DFT results

formula & functional & remark & electronic dielectric constant & static dielectric constant \\
\hline
non-crystalline SiO2-B2O3-La2O3 (molar ratio 72.6:14.6:12.7) & r2SCAN+rVV10 & a learned potential made the glass & 2.63 & 7.72 \\
amorphous Al50Ca34B16 oxynitride with 38% N & r2SCAN+rVV10 & a learned potential made the glass & 3.33 & 10.6 \\